First-principles data

With GGA-PBE, we obtain for CdHgMg3Se5 (Imm2) a m_e* of 0.13 m_e. Calculations on BaSrHgAs₂ (P3m1, #156) with GGA-PBEsol (remark: without LO-TO splitting) yield a maximum zone-center phonon frequency (no LO-TO splitting) of 149 cm^-1.